DFT results

disilicon dinitride oxide in Cmc2_1, Co_Si defect, lowest-energy structure taken separately for each charge by DFT-r2SCAN (remark: not checked against measurements) -> relaxation volume (charge 0) 7.0 Å³
wurtzite aluminum nitride in P6_3mc, Ru_Al defect, total spin moment of 2 μB in the -1 charge state and 3 μB in the -2 charge state by HISS (remark: the spin is unsure; this method missed its lab check) -> transition level above valence band (-1/-2) 4.74 eV, transition level below conduction band (-1/-2) 1.88 eV
aqueous-phase deprotonation [Mn(NH3)2(H2O)4]²⁺ → [Mn(NH3)2(OH)(H2O)2]⁺ + H⁺ + H2O by PBE0-D3(BJ)/SMD//B3LYP-D4 with no outer waters and a literature proton hydration energy (remark: the same calculation in ωB97M-V/SMD missed its lab check; the method's mean absolute error on like measurements is 4.1 log units) -> pKa at 25 °C 12.8
gas-phase silyl group transfer between Ga(CH3)3 and SiHCl3 producing Ga(SiCl3)(CH3)2 and CH4 by ωB97X-D3(BJ) -> Ga-Si distance (new bond in the first product) 2.40 Å, Ga-Si Mayer bond order (new bond in the first product) 0.82, Hirshfeld charge on the Ga in the first product 0.44 e, H-C distance (new bond in the second product) 1.10 Å, H-C Mayer bond order (new bond in the second product) 1.00
the reaction cyclo[CCHCH(O)CHCHCH]* → cyclo[CCCH(O)CHCHCH]* + H* on Ru(10-15) by harmonic transition-state theory on rev-vdW-DF2 (remark: this method missed its lab check on barriers) -> log10 of the forward rate constant in s⁻¹ (200 °C) 11.7, log10 of the forward rate constant in s⁻¹ (300 °C) 12.0, log10 of the forward rate constant in s⁻¹ (400 °C) 12.2, log10 of the backward rate constant in s⁻¹ (300 °C, per site at unit coverages) 6.7
interstitial O in amorphous In-Zn oxide (In:Zn = 2:1), charge 0, as a peroxide ion, with O bonded to In at 2.26 Å, In at 2.31 Å, In at 2.34 Å, and O bonded to In at 2.22 Å, In at 2.33 Å, Zn at 2.47 Å by DFT-r2SCAN (remark: a learned potential made the glass) -> O-O bond length 1.464 Å, highest harmonic wavenumber of the defect's atoms, with the host held 907 cm-1, mean Bader charge of that O -0.71 e
reaction Ir(cod)* → Ir(cyclo[CCH2CH2CHCHCH2CH2CH])* + H* on Ir(111), cod: 1,5-cyclooctadiene by harmonic transition-state theory on rev-vdW-DF2 (remark: this method missed its lab check on barriers) -> log10 of the forward rate constant in s⁻¹ (200 °C) 6.3, log10 of the forward rate constant in s⁻¹ (300 °C) 7.3, log10 of the forward rate constant in s⁻¹ (400 °C) 8.0, log10 of the backward rate constant in s⁻¹ (300 °C, per site at unit coverages) 5.5
formation of CH4* and Si* from SiCH3* and H* on the Si-terminated PtSi (011) facet (axis convention b < a < c) by harmonic transition-state theory on optB88-vdW//rev-vdW-DF2 (remark: the same calculation in rev-vdW-DF2 missed its lab check on barriers) -> log10 of the forward rate constant in s⁻¹ (200 °C, per site at unit coverages) -8.6, log10 of the forward rate constant in s⁻¹ (300 °C, per site at unit coverages) -4.9, log10 of the forward rate constant in s⁻¹ (400 °C, per site at unit coverages) -2.3, log10 of the backward rate constant in s⁻¹ (300 °C, per site at unit coverages) -0.7
amorphous phase of In-Ga-Zn-O with 2:1:3 cation stoichiometry, Ga atom (bonded to 4 O; 3.95 Å from the defect) at an O vacancy holding two H (charge +2; as one H on metal and a hydroxyl; the missing O was bonded to 1 In and 3 Zn; nearest metals Zn at 1.7 Å, Zn at 2.2 Å, Zn at 2.2 Å, In at 2.5 Å and Zn at 3.0 Å) by HSE06 on r2SCAN geometries (remark: such values missed their lab check; a learned potential made the glass) -> quadrupole coupling C_Q of ⁷¹Ga 20.9 MHz
amorphous HfO2 after Br-for-OH substitution at 5.0 nm⁻², from an initial OH coverage of 6.7 nm⁻², in-plane supercell area: 1.20 nm2 by r2SCAN+rVV10 (remark: a rebuilt layer, which a real surface needn't reach; one patch of a glass that a learned potential made) -> number of broken back bonds in the cell 2
(benzene)(1,3-cyclohexadiene)ruthenium adsorbed on Si(100)-(2×1), with one OH and one H on each dimer, and every OH on the same side of the row, coverage 0.85 per nm², intact by r2SCAN+rVV10 -> deformation energy of the surface 0.23 eV, deformation energy of the adsorbate 0.08 eV, interaction energy of the deformed adsorbate and surface -1.11 eV, nonlocal dispersion term of the adsorption energy -0.50 eV
hexagonal gallium(III) nitride, H_i–As_N center, M_tot = 1 μ_B at q = 0, M_tot = 0 μ_B at q = -1, metastable state at q = 0 by HSE06 + one-dimensional multiphonon theory (remark: one charge is never the lowest (negative U); such values missed their lab check badly, and real capture can be far faster) -> direct multiphonon capture cross-section at 300 K (electron capture at charge 0) 2.7e-15 cm², direct multiphonon capture cross-section at 150 K (electron capture at charge 0) 1.9e-15 cm², direct multiphonon capture cross-section at 450 K (electron capture at charge 0) 3.6e-15 cm², direct multiphonon capture coefficient at 300 K (electron capture at charge 0) 7.1e-08 cm³/s, activation energy of the capture cross-section near 300 K (electron capture at charge 0) 0.02 eV